Computed values

Calculations on an unsupported 5-cation-layer (111) slab cleaved from ferroelectric o-ZrO2 (Pca21) ([001] polar axis, added O coverage of 4 per 46 Å² on each face, bound as peroxide) with LDA on r2SCAN+rVV10 geometries (remark: not checked against measurements) yield a parent-crystal ΔE vs. bulk monoclinic (P21/c) of 40.1 meV per cation and a ΔE_vac (P+ surface minus P− surface) of -1.10 eV.
With r2SCAN+rVV10, we obtain for an unsupported 8-cation-layer (111) slab cleaved from ferroelectric o-Hf0.5Zr0.5O2 (Pca21) (P ∥ c, alt. Hf/Zr planes, O swapped for 2 F on both sides, 4× per side per 45 Å²) (remark: not checked against measurements) a parent-crystal ΔE vs. bulk monoclinic (P21/c) of 38.7 meV per cation, a ΔE_vac (P+ surface minus P− surface) of -2.82 eV and an IP − IP_bare (each from the bulk valence band edge and averaged over both faces) of 1.89 eV.
Calculations on an unsupported 8-cation-layer (101) slab cleaved from ferroelectric o-HfO2 (Pca21) (3 HCl added per 36 Å² cell on each of the two surfaces, polar c axis, (+) and (−) faces those of the as-cut slab) with r2SCAN+rVV10 (remark: not checked against measurements) yield a parent-crystal ΔE vs. bulk monoclinic (P21/c) of 44.8 meV per cation.